Within LAK ΔSCF on r²SCAN geometries, an O atom (neighbours Ga at 1.84 Å (which has 4 O), Zn at 1.87 Å (4 O), Zn at 1.99 Å (4 O); 2.63 Å from the defect) at an O vacancy (charge +2; the missing O was bonded to 1 Ga and 2 Zn; nearest metals Zn at 2.1 Å, Ga at 2.5 Å, Zn at 2.5 Å, Ga at 2.6 Å and Ga at 3.7 Å) in a-Ga-Zn-O (cation ratio Ga:Zn = 1:2) (remark: not checked against measurements; a learned potential made the glass; without the cell's charged background, about 0.2 eV higher per unit of positive charge) is found to have a core-level O 1s binding-energy shift (relative to its element's mean in the defect-free film) of 0.28 eV.
Within RPBE//rev-vdW-DF2, HN(CH3)2* dissociation to N(CH3)2* + H* over Si-precovered, Si-terminated tetragonal MoSi2(112) (14.5 adatoms/nm²) (1.24 nm² cell) (remark: the surface itself rearranges; the layer rearranges into a higher form than its reference, and a lower one may exist; the layer is metastable) is found to have an activation barrier from the adsorbed reactant of 0.72 eV.
Within DFT (LDA), a superlattice of alternating rutile TiO2 and GeO2 layers in the (001) orientation (7 and 1 cation planes in turn, stress-free, space group C2/m, the ideal rutile cell's axes a ≤ b, single domain at 0 K and fixed strain) (remark: the same calculation in r2SCAN+rVV10 missed its lab check; undoped rutile TiO2 comes out much too soft) is found to have a permittivity between fields of ±1 MV/cm (normal to the layers) of 147, a polarization induced by 1 MV/cm (normal to the layers) of 12.97 μC/cm² and an energy density stored at 1 MV/cm (normal to the layers) of 6.19 J/cm³.
The reaction HCl(g) → HCl(surface, split or whole) on Si(100)-(2×1) surface with every dimer terminated by one H per atom, loaded with 1.7 HCl/nm² (1.18 nm² cell) was studied in rev-vdW-DF2//r²SCAN+rVV10 (remark: r2SCAN+rVV10 missed its lab check on metals; a rebuilt layer, which a real surface needn't reach), where its mean reaction energy (from zero up to this coverage) equals -1.02 eV and its mean reaction energy (from 0.8 per nm² up to this coverage) equals -1.03 eV.
Within ωB97M-V//r²SCAN+rVV10, the reaction Al* + 3 F* + 3 HCl(g) → Al vacancy + AlCl3(g) + 3 HF(g) at a top Al atom (originally bonded to 3 O and 3 F) on fluorinated α-Al2O3(0001), with 15.3 F per nm² (1.37 nm² cell) (remark: r2SCAN+rVV10 missed its lab check on which materials etch) is found to have an overall reaction energy per atom removed of 5.33 eV.
Within PBEsol (partly with r²SCAN force constants) + T-matrix and Boltzmann transport, Si on Ga's site in zinc-blende GaP (F-43m) (charge +1, no free-carrier scattering, 1e20 defects/cm³, 300 K, relaxation-time approximation) (remark: the same calculation in r2SCAN missed its lab check on dopants that give free carriers; the defect's scattering is probably a little low) is found to have a phonon frequency (below which 50% of the heat is carried) of 1.8 THz and a phonon mean free path (below which 50% of the heat is carried) of 670 nm.
Within LDA on r²SCAN+rVV10 geometries, an unsupported (010) nanosheet comprising 6 cationic layers of antipolar Pbca-ZrO2 (indexed on a 10.1 × 5.3 × 5.1 Å cell, with 2 × (O replaced by NH) on each face per 51 Å² cell) (remark: not checked against measurements; sensitive to the arrangement of H) is found to have a magnitude of the difference between its faces' vacuum levels of 0.00 eV.
Within PBEsol on r²SCAN+rVV10 geometries, a slab model of the orthorhombic Pca21 HfO2 (100) surface (free-standing, 6 cation layers) (polar axis c, with 1 NH3 taken up on each face per 25 Å² cell) (remark: not checked against measurements; sensitive to the arrangement of H) is found to have a magnitude of the difference between its faces' vacuum levels of 1.17 eV.